Simulation summary

We ran r²SCAN on an iron-on-gallium substitution complexed with a missing gallium atom in α-GaN (net spin 6 μB at charge -2 and 5 μB at charge -3, in a metastable form at charge -3) (remark: the spin is unsure; a lower electronic state was found; such barriers missed their lab check, and real ones can be far lower) and found that its classical capture barrier from the configuration-coordinate curves (electron capture at charge -2) is 0.01 eV, its Marcus capture barrier (electron capture at charge -2) is 0.03 eV and its Marcus capture barrier (hole capture at charge -3) is 1.01 eV.

When Sc on Al's site in rhombohedral LaAlO3 (space group R-3c) (net spin 1 μB at charge +1 and 0 μB at charge 0) is calculated with HSE06 (remark: such barriers missed their lab check, and real ones can be far lower), the classical capture barrier from the configuration-coordinate curves (electron capture at charge +1) is 2.41 eV.

We ran HSE06 on Zn on Si's site next to interstitial F in diamond cubic Si (space group Fd-3m) (net spin 2 μB at charge +1 and 1 μB at charge 0) (remark: the spin is unsure; from an extrapolated curve; such barriers missed their lab check, and real ones can be far lower) and found that its classical capture barrier from the configuration-coordinate curves (electron capture at charge +1) is 2.36 eV, its Marcus capture barrier (electron capture at charge +1) is 1.25 eV and its Marcus capture barrier (hole capture at charge 0) is 0.02 eV.

When a missing oxygen atom complexed with a missing oxygen atom in alpha-Al2O3 (net spin 1 μB at charge +3 and 0 μB at charge +2) is calculated with DD-r2SCAN (remark: one charge is never the lowest (negative U); a lower electronic state was found; the pair isn't bound at some charges; such barriers missed their lab check, and real ones can be far lower), the classical capture barrier from the configuration-coordinate curves (hole capture at charge +2) is 1.08 eV and the Marcus capture barrier (hole capture at charge +2) is 1.05 eV.

We ran r²SCAN on an iron-on-boron substitution in c-BN (net spin 4 μB at charge +1 and 5 μB at charge 0, in a metastable form at charge +1) (remark: a lower electronic state was found; from an extrapolated curve; such barriers missed their lab check, and real ones can be far lower) and found that its classical capture barrier from the configuration-coordinate curves (hole capture at charge 0) is 0.00 eV.

When Na on In's site in zinc-blende InP (space group F-43m) (net spin 1 μB at charge -1 and 0 μB at charge -2) is calculated with HSE06 (remark: from an extrapolated curve; such barriers missed their lab check, and real ones can be far lower), the classical capture barrier from the configuration-coordinate curves (electron capture at charge -1) is 0.23 eV, the Marcus capture barrier (electron capture at charge -1) is 0.24 eV, the classical capture barrier from the configuration-coordinate curves (hole capture at charge -2) is 0.07 eV and the Marcus capture barrier (hole capture at charge -2) is 0.04 eV.

We ran HISS on P on Si's site next to interstitial O in α-quartz SiO2 (space group P3221) (net spin 1 μB at charge 0 and 0 μB at charge -1, in a metastable form at charge -1) (remark: such barriers missed their lab check, and real ones can be far lower) and found that its classical capture barrier from the configuration-coordinate curves (electron capture at charge 0) is 1.15 eV, its Marcus capture barrier (electron capture at charge 0) is 1.15 eV and its Marcus capture barrier (hole capture at charge -1) is 1.07 eV.

We ran r²SCAN on Mg on Ti's site in anatase TiO2 (space group I41/amd) (net spin 2 μB at charge +2 and 1 μB at charge +1) (remark: the same atoms are lower as another defect; one charge would lose its carrier to a band; the host also self-traps holes; from an extrapolated curve; such barriers missed their lab check, and real ones can be far lower) and found that its classical capture barrier from the configuration-coordinate curves (hole capture at charge +1) is 0.24 eV and its Marcus capture barrier (hole capture at charge +1) is 0.26 eV.

When a cadmium-on-zirconium substitution in monoclinic ZrO2 (space group #14) (net spin 1 μB at charge +1 and 0 μB at charge 0) is calculated with HISS (remark: the same atoms are lower as another defect; the carrier changes its orbital on the way; the host also self-traps holes; from an extrapolated curve; such barriers missed their lab check, and real ones can be far lower), the classical capture barrier from the configuration-coordinate curves (hole capture at charge 0) is 0.01 eV.

We ran HSE06 on a germanium-on-silicon substitution complexed with a sulfur-on-carbon substitution in 4H-SiC (on the hexagonal site of C and the hexagonal site of Si, net spin 0 μB at charge +2 and 1 μB at charge +1) (remark: the pair isn't bound at some charges; such barriers missed their lab check, and real ones can be far lower) and found that its classical capture barrier from the configuration-coordinate curves (hole capture at charge +1) is 1.47 eV.

We ran DD-r2SCAN on a nickel-on-germanium substitution in rutile GeO2 (net spin 1 μB at charge -1 and 2 μB at charge -2) (remark: a lower electronic state was found; such barriers missed their lab check, and real ones can be far lower) and found that its classical capture barrier from the configuration-coordinate curves (electron capture at charge -1) is 0.42 eV, its Marcus capture barrier (electron capture at charge -1) is 0.49 eV and its Marcus capture barrier (hole capture at charge -2) is 0.39 eV.

We ran r²SCAN on Ca on Hf's site next to a vacancy of O in monoclinic HfO2 (space group P21/c) (on the O site with 3 Hf neighbours at a mean 2.08 Å, net spin 0 μB at charge +2 and 1 μB at charge +1, in a metastable form at charge +1) (remark: one charge is never the lowest (negative U); the carrier changes its orbital on the way; one vibration describes it poorly; from an extrapolated curve; such barriers missed their lab check, and real ones can be far lower) and found that its classical capture barrier from the configuration-coordinate curves (electron capture at charge +2) is 0.01 eV and its Marcus capture barrier (electron capture at charge +2) is 0.03 eV.

We ran HISS on a gallium-on-zinc substitution complexed with a missing zinc atom in wurtzite ZnO (space group #186) (net spin 1 μB at charge 0 and 0 μB at charge -1) (remark: such barriers missed their lab check, and real ones can be far lower) and found that its classical capture barrier from the configuration-coordinate curves (electron capture at charge 0) is 0.22 eV, its Marcus capture barrier (electron capture at charge 0) is 0.32 eV and its Marcus capture barrier (hole capture at charge -1) is 0.03 eV.

When Na on Ga's site in beta-Ga2O3 (space group C2/m) (on the Ga site with 6 O neighbours at a mean 2.00 Å, net spin 1 μB at charge +1 and 0 μB at charge 0) is calculated with r²SCAN (remark: the spin is unsure; the host also self-traps holes; such barriers missed their lab check, and real ones can be far lower), the classical capture barrier from the configuration-coordinate curves (hole capture at charge 0) is 0.06 eV.

When a cobalt-on-indium substitution in bixbyite In2O3 (on the In site with 6 O neighbours at a mean 2.18 Å, net spin 4 μB at charge 0 and 3 μB at charge -1) is calculated with HISS (remark: the carrier changes its orbital on the way; a real capture probably passes through an excited state; such barriers missed their lab check, and real ones can be far lower), the classical capture barrier from the configuration-coordinate curves (electron capture at charge 0) is 0.03 eV and the Marcus capture barrier (electron capture at charge 0) is 0.03 eV.

We ran r²SCAN on C on La's site in hexagonal La2O3 (space group P-3m1) (net spin 2 μB at charge -3 and 1 μB at charge -4) (remark: the same atoms are lower as another defect; the host also self-traps holes; such barriers missed their lab check, and real ones can be far lower) and found that its classical capture barrier from the configuration-coordinate curves (hole capture at charge -4) is 1.85 eV and its Marcus capture barrier (hole capture at charge -4) is 1.81 eV.